Simulation summary

Formula  Symmetry  Case  Functional  Specific surface energy [J/m2]
Nb-Mo-Pt compound NbMoPt4  Pmmm  (110) face, 6.8 Å slab  DFT (r2SCAN)  2.03